According to rev-vdW-DF2, formation of cyclo[C(CHC)CH(O)CHCHCHCH]* and H* from cyclo[C(CHCH)CH(O)CHCHCHCH]* on the Ru(101̄5) facet (remark: this method missed its lab check) has an activation barrier from the adsorbed reactant of 0.05 eV.